Task: estimate the DFT (r2SCAN) result for a Ga atom (bonded to 4 O; 1.83 Å from the defect) at an O vacancy (charge +2; the missing O was bonded to 2 Ga and 1 Zn; nearest metals Ga at 1.8 Å, Zn at 1.9 Å, Ga at 2.7 Å, In at 3.1 Å and Zn at 3.1 Å) in amorphous phase of In-Ga-Zn-O with 1:3:6 cation stoichiometry (remark: such values missed their lab check; a learned potential made the glass; the sign means little, as η is near 1).
Answer: quadrupole coupling C_Q of ⁷¹Ga -23.2 MHz and field-gradient asymmetry η 0.90

Task: estimate the hybrid DFT (HSE06) result for substitutional Zn on an Si site near the amorphous SiO₂/amorphous InGaZnO₄ interface (5.3 Å into the amorphous SiO2 from interface 1, at a site bonded to 4 O) (remark: one site in one model; a metastable level; involves a charge at which the stack's own anions bond to each other; this method missed its lab check; includes rebonding).
Answer: vertical level above valence band of amorphous InGaZnO4 (charge -1 to 0) 0.36 eV, relaxation energy after the vertical transition (charge -1 to 0) 2.19 eV and mass-weighted displacement ΔQ between the charge states (0/-1) 17.2 amu^½ Å

Q: What does HSE06 + transition-state theory with a kT/h prefactor give for a Ge dangling bond with two Ge and one Si back-bond near the SiO₂/Si₀.₂₅Ge₀.₇₅(001) interface, the Si₀.₂₅Ge₀.₇₅ relaxed (0.5 Å into the Si0.25Ge0.75 from interface 2, total charge 0, reaction: Ge-H + HF → Ge-F + H2) (remark: one path at one site in one model; not checked against measurements)?
A: The log10 of the zero-point-corrected forward rate per second (at 125 °C) is -7.0 and the log10 of the zero-point-corrected forward rate per second (at 400 °C) is 1.4.

Q: What does DFT (r2SCAN) give for an In atom (bonded to 5 O at 2.06 to 2.24 Å) (the higher in coupling of 2 such) in a-InGaO (In:Ga = 2:1) (defect-free, quenched sample 4) (remark: such values missed their lab check, which had only other elements; a learned potential made the glass)?
A: The quadrupole coupling C_Q of ¹¹⁵In is 333 MHz and the field-gradient asymmetry η is 0.65.

Task: estimate the r2SCAN+rVV10 + transition-state theory with a kT/h prefactor result for an intact Al-O bond near the interface of amorphous Al₂O₃ on (-201) β-Ga₂O₃ (1.1 Å into the amorphous Al2O3 from interface 2, total charge 0, reaction: Al-O + H2 → Al-H + H-O) (remark: one path at one site in one model; not checked against measurements).
Answer: log10 of the zero-point-corrected forward rate per second (at 125 °C) -2.1 and log10 of the zero-point-corrected forward rate per second (at 400 °C) 4.2

Q: What does DFT (r2SCAN) give for He trapped at a vacancy of N in WN [#221] (He next to 5 N, including the vacancy's formation, He taken from He gas, removed N referred to the pure element) (remark: not checked against measurements; a site further from the vacancy may bind it more)?
A: The solution energy (without zero-point energy) is 4.53 eV and the solution energy (with zero-point energy) is 4.65 eV.

Task: estimate the hybrid DFT (HSE06) result for a substitutional Tc impurity at the Ge site in tetragonal GeO₂ (charge 0, spin 3/2, about D2h symmetry, nucleus: Ge with 6 O at 1.86 to 1.92 Å, 2.92 Å from the atom with the most spin, mean of 2 alike).
Answer: quadrupole coupling eQVzz/h of ⁷³Ge -21.1 MHz, field-gradient asymmetry η 0.67, net spin on the atom (in its Voronoi cell) 0.010 electrons, net s spin on the atom (in its PAW sphere) 0.009 electrons and net p spin on the atom (in its PAW sphere) 0.004 electrons

Task: estimate the RPBE ΔSCF on r2SCAN+rVV10 geometries result for a C atom (bonded to 3 H and Zn; one of 2 alike) of intact adsorbed ZnMe2 on bare Ru(0001) surface (coverage 0.99 per nm²) (remark: its lab check passed, but had no case like this; at best metastable, as a reacted form is lower).
Answer: core-level C 1s binding energy (from the Fermi level, calibrated to one measured line) 283.29 eV

Q: What does r2SCAN+rVV10 give for a substrate-free HfO₂ film with a thickness of 8 cation layers, cut parallel to the (101) plane of the polar Pca21 crystal (polar axis c, with 3 × (O replaced by 2 F) on each face per 36 Å² cell) (remark: not checked against measurements; includes the effect of the field from its faces' net charge; it may have no barrier to the lower form; only metastable)?
A: The excess energy per surface area (mean of both faces, relative to the crystal and free HF and H2O at 0 K) is -0.771 J/m², the energy relative to the bulk monoclinic (P21/c) phase and free HF and H2O at 0 K is -174.1 meV per cation and the energy above the lowest structure found for this film is 35 meV per cation.

Q: What does rev-vdW-DF2 give for the reaction Si2H6* → 2 SiH3* on Si-terminated Mo3Si(110) precovered with 3.7 PF3 per nm² (1.35 nm² cell) (remark: not checked against measurements; the layer rearranges into a higher form than its reference, and a lower one may exist)?
A: The reaction energy (each species adsorbed separately) is -0.57 eV.

Q: What does r2SCAN+rVV10 give for the band of the antisymmetric C-H stretch of CH3 bonded to Si (6 modes per cell) at the reacting site after the step SiMe3(NMe2) → SiMe3* + NMe2* on pristine Rh(111) (1.0 nm² cell) (remark: such values missed their lab check in r2SCAN+rVV10; the product may have lower forms)?
A: The harmonic wavenumber (intensity-weighted mean) is 3054 cm-1, the anharmonic wavenumber (Morse estimate) is 2924 cm-1 and the harmonic wavenumber with D in place of H is 2259 cm-1.

Q: What does r2SCAN+rVV10//rev-vdW-DF2 give for the reaction NH₃(a) + Cl(a) → NH₂(a) + HCl(a) on Al-terminated (110) D0₂₃-ZrAl₃ (remark: the same calculation in rev-vdW-DF2 missed its lab check)?
A: The activation barrier from the separately adsorbed reactants is 1.68 eV.

Task: estimate the PBEsol ΔSCF on r2SCAN+rVV10 geometries result for a Cl atom (in Cl3Si; bonded to Si; one of 3 alike) of reacted SiCl4 (split into Cl3Si (on Ge) and Cl (on Si)) on bare Si0.5Ge0.5(100), with buckled dimers (p(2×2)) (coverage 0.82 per nm²) (remark: its lab check passed, but had no case like this; one random arrangement of the alloy; other products may be lower).
Answer: core-level Cl 2p3/2 binding energy (from the vacuum level of the adsorbate-free surface, calibrated to one measured line) 204.63 eV

Task: estimate the r2SCAN+rVV10 result for a Si atom (bonded to N and 3 C) of intact adsorbed SiMe3(NMe2) on bare, unpassivated (101) surface of the anatase polymorph of TiO₂ (coverage 0.86 per nm²).
Answer: bond length Si-N 1.82 Å, shortest bond length Si-C 1.86 Å, longest bond length Si-C 1.88 Å and height above the adsorbate-free surface's top heavy atom 2.6 Å

Q: What does HSE06 on r2SCAN geometries give for an O atom (bonded to 1 In and 2 Ga; 3.11 Å from the defect) at an O vacancy holding one H (charge -1; as H on metal; the missing O was bonded to 1 In and 2 Ga; nearest metals Ga at 1.6 Å, Ga at 2.0 Å, In at 2.2 Å, Ga at 3.3 Å and Ga at 3.3 Å) in a-InGaO (In:Ga = 1:5) (remark: such values missed their lab check; a learned potential made the glass; metals trap two of the electrons, and in HSE06 such forms are almost never as stable as charge +1)?
A: The quadrupole coupling C_Q of ¹⁷O is -5.46 MHz.

Q: What does DFT (r2SCAN) give for an O atom (bonded to 2 In and 3 Zn; 2.96 Å from the defect) at an O vacancy (charge 0; the missing O was bonded to 4 Zn; nearest metals Zn at 1.7 Å, Zn at 1.7 Å, Zn at 1.8 Å, Zn at 2.4 Å and Zn at 3.2 Å) in a-InZnO (In:Zn = 1:5) (remark: not checked against measurements; a learned potential made the glass; with the core hole its sign may differ)?
A: The initial-state O 1s binding-energy shift (relative to its element's mean in the defect-free film) is -0.06 eV and the initial-state O 1s binding-energy shift (relative to the same atom without the defect) is -0.10 eV.

Q: What does DD-RSH-CAM give for a substitutional Bi impurity at the B site in cubic BAs?
A: The zero phonon line (hole capture at charge 0) is 1.10 eV.

Q: What does DFT (PBEsol) give for V segregant at the coincidence interface between Mo(110) and β-Si₃N₄(0001) (one solute atom per 1.05 nm², matched at 15:2 surface cells, rotated by 19.5°, Si3N4 strained by 3.6% and 1.5%) (remark: the same calculation in r2SCAN missed its lab check; an idealized interface, with no sites tried inside the Si3N4; the fracture surfaces are metastable; the parted face has a broken bond, near which the guest sits; includes a transfer of charge that parted faces wouldn't have)?
A: The Rice-Wang change in the work of separation per solute atom (negative if embrittling) (solute on the Si3N4 fracture surface) is -1.29 eV.

Task: estimate the r2SCAN molecular dynamics result for one impact of a neutral 25 eV F atom on bare TiN(100) slab (incident along the normal, aimed at a point 0.1 Å from the highest Ti atom, on a line that passes 0.10 Å from Ti 0.2 Å below the top and 0.10 Å from N 2.2 Å below the top, slab at 0 K) (remark: not checked against measurements; one trajectory, not a mean).
Answer: number of the slab's bonds left broken 0.00

Task: estimate the DD-PBE0 on HSE06 geometries result for a pair made of a substitutional Y impurity at the Al site and a substitutional Cl impurity at the O site in α-Al₂O₃ (charge +2, spin 1/2, about C1 symmetry, nucleus: O with 3 Al at 1.86 to 1.94 Å and 1 Y at 2.09 Å, 2.2 Å from the atom with the most spin).
Answer: isotropic ¹⁷O hyperfine coupling a -54.9 MHz, axial ¹⁷O hyperfine coupling b (A∥ = a + 2b) -29.9 MHz, quadrupole coupling eQVzz/h of ¹⁷O -2.77 MHz and net spin on the atom (in its Voronoi cell) 0.169 electrons

Task: estimate the hybrid DFT (HSE06) result for a Si vacancy near the SiO₂/relaxed Si₀.₇₅Ge₀.₂₅(001) interface (3.8 Å into the Si0.75Ge0.25 from interface 1, at a site bonded to 1 Ge + 3 Si) (remark: one site in one model; one charge is only metastable; includes a wider rearrangement of the stack; the carrier is trapped on other atoms nearby; its rebonding leaves an atom further out short of a bond; the defect moves or rebonds away from this site; this method missed its lab check).
Answer: transition level above valence band of Si0.75Ge0.25 (0/-2) 1.16 eV, transition level below conduction band of Si0.75Ge0.25 (0/-2) -0.15 eV, transition level above valence band of amorphous SiO2 (0/-2) 5.32 eV and transition level below conduction band of amorphous SiO2 (0/-2) 2.15 eV

Task: estimate the DFT (PBEsol) result for diffusion of the pair of substitutional Cl and a vacancy on Al sites along the Σ5 (310)[001] symmetric tilt grain boundary in θ-CuAl2 (remark: not checked against measurements).
Answer: migration barrier (along [001]) 1.33 eV

Q: What does r2SCAN+rVV10 give for the reaction N-H* + Hf(NMe2)4 → N-Hf(NMe2)3* + HNMe2 (first ligand exchange) on θ-TaN(0001) capped by a complete NH layer in place of the next N plane (0.89 nm² cell) (remark: this method missed its lab check on barriers; a higher saddle may lie on the way; crowded by its periodic images; its electronic state is in doubt)?
A: The activation barrier (from the adsorbed state) is 0.57 eV, the transition-state energy (relative to the separated reactants) is -0.46 eV and the reverse barrier (from the adsorbed products) is 0.60 eV.

Q: What does rev-vdW-DF2 give for the band of the symmetric Si-C stretch of CH3 bonded to Si (one mode per cell) at the reacting site after the step SiMe3(NMe2) → SiMe3* + NMe2* on clean β-Si₃N₄(0001) surface (1.5 nm² cell) (remark: such values missed their lab check in r2SCAN+rVV10; the product may have lower forms)?
A: The harmonic wavenumber is 670 cm-1.

Q: What does hybrid DFT (HSE06) give for a pair made of a Li interstitial defect and a substitutional Mg impurity at the Si site in alpha-quartz SiO₂ (charge 0, spin 1/2, about C1 symmetry, nucleus: Si with 4 O at 1.59 to 1.67 Å, 1.67 Å from the atom with the most spin) (remark: the isotropic part lacks core polarization)?
A: The isotropic ²⁹Si hyperfine coupling a is 34.3 MHz and the axial ²⁹Si hyperfine coupling b (A∥ = a + 2b) is -0.84 MHz.

Q: What does HSE06 on r2SCAN geometries give for an ordered alloy with Al on 1 of 16 Ge sites in Ge [#227] (neutral Ge15Al cell of symmetry F-43m, in tension along [111], other stresses relaxed) (remark: not checked against measurements; a rough estimate, from a coarse k-mesh; earlier instabilities weren't tested)?
A: The ideal tensile strength (estimated at r2SCAN's peak strain) is 15.3 GPa.

Task: estimate the r2SCAN+rVV10 result for a Fe adatom on Ag(100) (remark: this method missed its lab check on metal adatoms).
Answer: adsorption energy from the free atom (negative if bound) -2.619 eV

Q: What does optB86b-vdW give for a two-layer MoSSe stack with atomic planes S, Mo, Se, Se, Mo, S from bottom to top, under interlayer sliding from AbA BcB into AbA CaC stacking (at +2% biaxial strain, sites lettered from the bottom, anions in capitals) (remark: not checked against measurements)?
A: The lattice constant (fixed at the lone layer's with this strain) is 3.290 Å, the change in the electrostatic potential step (vacuum above minus below) is 92.0 mV, the switchable 2D polarization (half the magnitude of the change in the vertical dipole per area) is 0.407 pC/m, the 2D elastic constant C11 of one layer is 109.5 N/m and the 2D elastic constant C12 of one layer is 25.3 N/m.

Task: estimate the DFT (r2SCAN) result for an O atom (bonded to 4 In; 2.63 Å from the defect) at an O vacancy (charge 0; the missing O was bonded to 3 In and 1 Zn; nearest metals In at 1.2 Å, In at 2.2 Å, In at 2.4 Å, Zn at 2.6 Å and In at 3.6 Å) in a-InZnO (In:Zn = 2:1) (remark: not checked against measurements; a learned potential made the glass; it may ionize in a larger cell; with the core hole its sign may differ).
Answer: initial-state O 1s binding-energy shift (relative to its element's mean in the defect-free film) 0.44 eV and initial-state O 1s binding-energy shift (relative to the same atom without the defect) 0.53 eV

Task: estimate the rev-vdW-DF2 result for the decomposition of Si₂H₆* to SiH₃SiH₂* + H* over silicon-terminated NiSi₂(111) with preadsorbed chlorine (9.5 atoms/nm²) (1.15 nm² cell) (remark: not checked against measurements; the surface itself rearranges; the layer rearranges into a higher form than its reference, and a lower one may exist).
Answer: reaction energy (each species adsorbed separately) 0.59 eV

Q: What does HSE06 + transition-state theory with r2SCAN prefactors give for interstitial hydrogen in amorphous indium gallium zinc oxide (In:Ga:Zn = 4:1:1) (mean over samples) (remark: a learned potential made the glass; the activation energy is too high, to judge by measurements)?
A: The log10 of the defect's diffusivity in cm²/s (at 100 °C, Fermi level at the conduction band minimum, with trapping at charge -1) is -18.8, the log10 of the defect's diffusivity in cm²/s (at 200 °C, Fermi level at the conduction band minimum, with trapping at charge -1) is -15.1 and the log10 of the defect's diffusivity in cm²/s (at 300 °C, Fermi level at the conduction band minimum, with trapping at charge -1) is -12.7.

Q: What does r2SCAN+rVV10 give for AlN (wurtzite), Ca content 8.33% and Ti content 8.33% of cation sites ((0001) film at 0% biaxial strain, one quasi-random Al40Ca4Ti4N48 cell, uniform polarization reversal through the layered hexagonal structure) (remark: this method missed its lab check; real films switch at far lower fields)?
A: The intrinsic coercive field from the path's steepest slope (forward) is 32.7 MV/cm and the intrinsic coercive field from the path's steepest slope (backward) is 31.4 MV/cm.